Calculations on Se5Te (space group C2, #5) with PBE+D3(BJ) yield a minimum first-shell distance around Te of 2.664 Å and a first-shell Te bond distance (max.) of 2.664 Å.

With PBE+D3(BJ), we obtain for BiSb5Te9 (space group Cm) a minimum first-shell distance around Te of 2.991 Å and a first-shell Te bond distance (max.) of 3.208 Å.

With PBE+D3(BJ), we obtain for TaW3Se5Te3 (space group Pm) a minimum first-shell distance around Te of 2.718 Å and a first-shell Te bond distance (max.) of 2.777 Å.

Calculations on Zn3CdSTe3 (space group Pm, #6) with PBE yield a minimum first-shell distance around Te of 2.647 Å and a first-shell Te bond distance (max.) of 2.859 Å.

Calculations on a nanosheet of PtHfS2Te2 (ΔL/L0 = +3% along the in-plane direction orthogonal to a shortest lattice vector, other dimensions clamped) with PBEsol (remark: doubtful) yield a minimum first-shell distance around Te of 2.633 Å.

Calculations on HgCd3Mg2Te6 (space group Cm, #8) with PBE yield a minimum first-shell distance around Te of 2.819 Å and a first-shell Te bond distance (max.) of 2.886 Å.

With PBEsol, we obtain for a sheet of TeMoO6 (remark: doubtful) a minimum first-shell distance around Te of 1.764 Å.

With r2SCAN, we obtain for CdMg2ZnTe4 (space group Cm) a minimum first-shell distance around Te of 2.674 Å and a first-shell Te bond distance (max.) of 2.838 Å.

With PBE, we obtain for In2CdSe2Te2 (space group C2, #5) a minimum first-shell distance around Te of 2.820 Å and a first-shell Te bond distance (max.) of 2.856 Å.

Calculations on SnGeSb2Te5 (space group Cm, #8) with PBEsol yield a minimum first-shell distance around Te of 2.827 Å and a first-shell Te bond distance (max.) of 3.291 Å.

Calculations on BiSbSeTe2 (space group Cm, #8) with r2SCAN+D3(BJ) yield a minimum first-shell distance around Te of 2.974 Å and a first-shell Te bond distance (max.) of 3.197 Å.

Calculations on W3NbSe5Te3 (space group Cm, #8) with PBE+D3(BJ) yield a minimum first-shell distance around Te of 2.712 Å and a first-shell Te bond distance (max.) of 2.722 Å.

With r2SCAN, we obtain for PtPdTe4 (space group P21/c) a minimum first-shell distance around Te of 2.727 Å and a first-shell Te bond distance (max.) of 3.062 Å.

With PBE+D3(BJ), we obtain for BiSbSe2Te (space group C2/m, #12) a minimum first-shell distance around Te of 3.164 Å and a first-shell Te bond distance (max.) of 3.193 Å.

Calculations on BiSbTe3 (space group P2/m, #10) with PBE+D3(BJ) yield a minimum first-shell distance around Te of 2.991 Å and a first-shell Te bond distance (max.) of 3.212 Å.

Calculations on WSTe (space group Pm, #6) with rev-vdW-DF2 yield a minimum first-shell distance around Te of 2.710 Å and a first-shell Te bond distance (max.) of 2.738 Å.

With PBE+D3(BJ), we obtain for W3MoTe8 (space group Pm) a minimum first-shell distance around Te of 2.698 Å and a first-shell Te bond distance (max.) of 2.810 Å.

With PBE+D3(BJ), we obtain for Sb4STe5 (space group Pm) a minimum first-shell distance around Te of 2.976 Å and a first-shell Te bond distance (max.) of 3.203 Å.

Calculations on Cd6S3Se2Te (space group Cm, #8) with PBEsol yield a minimum first-shell distance around Te of 2.755 Å and a first-shell Te bond distance (max.) of 2.787 Å.

With PBEsol, we obtain for Ge6TeSe5 (space group Cm, #8) a minimum first-shell distance around Te of 2.806 Å and a first-shell Te bond distance (max.) of 2.995 Å.

Calculations on Sn4Ge4Se7Te (space group Pm) with rVV10 yield a minimum first-shell distance around Te of 2.822 Å and a first-shell Te bond distance (max.) of 3.475 Å.

Calculations on Ag4SeTe (space group Pc) with r2SCAN yield a minimum first-shell distance around Te of 2.772 Å and a first-shell Te bond distance (max.) of 3.203 Å.

Calculations on Sn3Pb4Te7 (space group C2/m, #12) with PBE yield a minimum first-shell distance around Te of 3.207 Å and a first-shell Te bond distance (max.) of 3.289 Å.

Calculations on Ge4SSe2Te (space group Pm) with rVV10 yield a minimum first-shell distance around Te of 2.774 Å and a first-shell Te bond distance (max.) of 2.847 Å.

With PBEsol, we obtain for ZnHg3Se2TeS (space group Pm, #6) a minimum first-shell distance around Te of 2.739 Å and a first-shell Te bond distance (max.) of 2.748 Å.

With PBE, we obtain for Cd4Mn2Se3Te3 (space group Pm) a minimum first-shell distance around Te of 2.718 Å and a first-shell Te bond distance (max.) of 2.837 Å.

Calculations on Cr3Te4 (space group C2/m) with PBE yield a minimum first-shell distance around Te of 2.715 Å and a first-shell Te bond distance (max.) of 2.846 Å.

With PBE+D3(BJ), we obtain for Ga3In5Te3Se5 (space group Cm, #8) a minimum first-shell distance around Te of 2.668 Å and a first-shell Te bond distance (max.) of 2.822 Å.

Calculations on Mo2SSe2Te (space group Cm, #8) with r2SCAN+D3(BJ) yield a minimum first-shell distance around Te of 2.692 Å and a first-shell Te bond distance (max.) of 2.697 Å.